- MgMnHfSe4 [Imma]: r²SCAN first moment of the normalized magnesium partial phonon density of states 236 cm^-1, first moment of the normalized manganese partial phonon density of states 126 cm^-1, first moment of the normalized hafnium partial phonon density of states 97 cm^-1, first moment of the normalized selenium partial phonon density of states 140 cm^-1
- Nd4S3Br6 [C2/c]: r2SCAN+rVV10 first moment of the normalized neodymium partial phonon density of states 109 cm^-1, first moment of the normalized sulfur partial phonon density of states 240 cm^-1, first moment of the normalized bromine partial phonon density of states 103 cm^-1
- InTaS2 [P-6m2]: r²SCAN first moment of the normalized indium partial phonon density of states 63 cm^-1, first moment of the normalized tantalum partial phonon density of states 147 cm^-1, first moment of the normalized sulfur partial phonon density of states 309 cm^-1
- nickel trifluoride [R-3]: r2SCAN+U first moment of the normalized nickel partial phonon density of states 312 cm^-1, first moment of the normalized fluorine partial phonon density of states 343 cm^-1
- Cs2Ag2HfS4 [C222]: r2SCAN+rVV10 first moment of the normalized cesium partial phonon density of states 56 cm^-1, first moment of the normalized silver partial phonon density of states 79 cm^-1, first moment of the normalized hafnium partial phonon density of states 138 cm^-1, first moment of the normalized sulfur partial phonon density of states 231 cm^-1
- CuSO4 [Pnma]: r²SCAN first moment of the normalized copper partial phonon density of states 188 cm^-1, first moment of the normalized sulfur partial phonon density of states 678 cm^-1, first moment of the normalized oxygen partial phonon density of states 518 cm^-1
- Ag2ZnSiO4 [Pc]: r²SCAN first moment of the normalized silver partial phonon density of states 75 cm^-1, first moment of the normalized zinc partial phonon density of states 183 cm^-1, first moment of the normalized silicon partial phonon density of states 563 cm^-1, first moment of the normalized oxygen partial phonon density of states 465 cm^-1
- BiAlCrO6 [P4_2nm]: r²SCAN first moment of the normalized bismuth partial phonon density of states 152 cm^-1, first moment of the normalized aluminum partial phonon density of states 373 cm^-1, first moment of the normalized chromium partial phonon density of states 324 cm^-1, first moment of the normalized oxygen partial phonon density of states 454 cm^-1
- Zn2GaCr3Se8 [R-3m]: r²SCAN first moment of the normalized zinc partial phonon density of states 141 cm^-1, first moment of the normalized gallium partial phonon density of states 141 cm^-1, first moment of the normalized chromium partial phonon density of states 227 cm^-1, first moment of the normalized selenium partial phonon density of states 161 cm^-1
- franklinite (zinc ferrite): r2SCAN+U first moment of the normalized zinc partial phonon density of states 183 cm^-1, first moment of the normalized iron partial phonon density of states 248 cm^-1, first moment of the normalized oxygen partial phonon density of states 443 cm^-1
- BaP3 [C2/m]: r2SCAN+rVV10 first moment of the normalized barium partial phonon density of states 84 cm^-1, first moment of the normalized phosphorus partial phonon density of states 273 cm^-1
- C8H6Br2Cl2CuN4 [P2_1/c]: r2SCAN+rVV10 first moment of the normalized copper partial phonon density of states 168 cm^-1, first moment of the normalized carbon partial phonon density of states 852 cm^-1, first moment of the normalized nitrogen partial phonon density of states 714 cm^-1, first moment of the normalized hydrogen partial phonon density of states 1676 cm^-1, first moment of the normalized bromine partial phonon density of states 102 cm^-1, first moment of the normalized chlorine partial phonon density of states 199 cm^-1
- VOCl [Pmmn]: r2SCAN+U+rVV10 first moment of the normalized vanadium partial phonon density of states 278 cm^-1, first moment of the normalized oxygen partial phonon density of states 460 cm^-1, first moment of the normalized chlorine partial phonon density of states 193 cm^-1
- BiAlO3 [R-3]: r2SCAN+rVV10 first moment of the normalized bismuth partial phonon density of states 122 cm^-1, first moment of the normalized aluminum partial phonon density of states 424 cm^-1, first moment of the normalized oxygen partial phonon density of states 473 cm^-1
- Sr2Bi2O2Te3 [C2/m]: r2SCAN+rVV10 first moment of the normalized strontium partial phonon density of states 119 cm^-1, first moment of the normalized bismuth partial phonon density of states 84 cm^-1, first moment of the normalized oxygen partial phonon density of states 358 cm^-1, first moment of the normalized tellurium partial phonon density of states 85 cm^-1
- YCu2 [Imma]: r²SCAN first moment of the normalized yttrium partial phonon density of states 122 cm^-1, first moment of the normalized copper partial phonon density of states 137 cm^-1
- MgScRhO4 [Imma]: r²SCAN first moment of the normalized magnesium partial phonon density of states 335 cm^-1, first moment of the normalized scandium partial phonon density of states 279 cm^-1, first moment of the normalized rhodium partial phonon density of states 242 cm^-1, first moment of the normalized oxygen partial phonon density of states 465 cm^-1
- Ta5As4 [I4/m]: r²SCAN first moment of the normalized tantalum partial phonon density of states 142 cm^-1, first moment of the normalized arsenic partial phonon density of states 194 cm^-1
- LuAG (LuAG): r²SCAN first moment of the normalized lutetium partial phonon density of states 135 cm^-1, first moment of the normalized aluminum partial phonon density of states 461 cm^-1, first moment of the normalized oxygen partial phonon density of states 492 cm^-1
- Mn5GaSe8 [F-43m]: r²SCAN first moment of the normalized manganese partial phonon density of states 166 cm^-1, first moment of the normalized gallium partial phonon density of states 152 cm^-1, first moment of the normalized selenium partial phonon density of states 131 cm^-1
- SrFe(PO4)F2 [P2_1/c]: r2SCAN+U first moment of the normalized strontium partial phonon density of states 112 cm^-1, first moment of the normalized iron partial phonon density of states 269 cm^-1, first moment of the normalized phosphorus partial phonon density of states 638 cm^-1, first moment of the normalized oxygen partial phonon density of states 501 cm^-1, first moment of the normalized fluorine partial phonon density of states 299 cm^-1
- Ca3NiMnO6 [R-3c]: r2SCAN+U first moment of the normalized calcium partial phonon density of states 226 cm^-1, first moment of the normalized nickel partial phonon density of states 185 cm^-1, first moment of the normalized manganese partial phonon density of states 358 cm^-1, first moment of the normalized oxygen partial phonon density of states 409 cm^-1
- KZn4AsP2 [R-3m]: r²SCAN first moment of the normalized potassium partial phonon density of states 121 cm^-1, first moment of the normalized zinc partial phonon density of states 126 cm^-1, first moment of the normalized arsenic partial phonon density of states 133 cm^-1, first moment of the normalized phosphorus partial phonon density of states 272 cm^-1
- BaAs2P [C2/m]: r2SCAN+rVV10 first moment of the normalized barium partial phonon density of states 82 cm^-1, first moment of the normalized arsenic partial phonon density of states 150 cm^-1, first moment of the normalized phosphorus partial phonon density of states 287 cm^-1
- potassium oxalate [Pbam]: r²SCAN first moment of the normalized potassium partial phonon density of states 128 cm^-1, first moment of the normalized carbon partial phonon density of states 944 cm^-1, first moment of the normalized oxygen partial phonon density of states 470 cm^-1
- Rb2AgTaS4 [Fddd]: r2SCAN+rVV10 first moment of the normalized rubidium partial phonon density of states 67 cm^-1, first moment of the normalized silver partial phonon density of states 83 cm^-1, first moment of the normalized tantalum partial phonon density of states 152 cm^-1, first moment of the normalized sulfur partial phonon density of states 235 cm^-1
- Ba2YAlO5 [P2_1/c]: r²SCAN first moment of the normalized barium partial phonon density of states 99 cm^-1, first moment of the normalized yttrium partial phonon density of states 199 cm^-1, first moment of the normalized aluminum partial phonon density of states 482 cm^-1, first moment of the normalized oxygen partial phonon density of states 374 cm^-1
- AgNiRuF6 [P-31c]: r2SCAN+U first moment of the normalized silver partial phonon density of states 87 cm^-1, first moment of the normalized nickel partial phonon density of states 222 cm^-1, first moment of the normalized ruthenium partial phonon density of states 241 cm^-1, first moment of the normalized fluorine partial phonon density of states 296 cm^-1
- zincblende magnesium sulfide: r²SCAN first moment of the normalized magnesium partial phonon density of states 260 cm^-1, first moment of the normalized sulfur partial phonon density of states 239 cm^-1
- SrMn2S4 [Fdd2]: r²SCAN average phonon wavenumber 200 cm^-1, equivalent Debye temperature for the first phonon frequency moment 384 K, widest phononic band gap 14 cm^-1, ZPE 37.2 meV per atom, constant-volume specific heat (Cv, 298 K) 0.489 J/(g K)
- NbMnSi [P-62m]: r²SCAN first moment of the normalized niobium partial phonon density of states 185 cm^-1, first moment of the normalized manganese partial phonon density of states 223 cm^-1, first moment of the normalized silicon partial phonon density of states 350 cm^-1
- Pd2O2F3 [C2/c]: r²SCAN average phonon wavenumber 332 cm^-1, equivalent Debye temperature for the first phonon frequency moment 637 K, widest phononic band gap 65 cm^-1, ZPE 61.7 meV per atom, constant-volume specific heat (Cv, 298 K) 0.458 J/(g K)